Calculated properties

compound	space group	case	theory	computed minimum direct band gap [eV]
hexagonal CsScS2	P63/mmc	-4.5% uniaxial strain along [1-100]	DFT-r2SCAN	2.630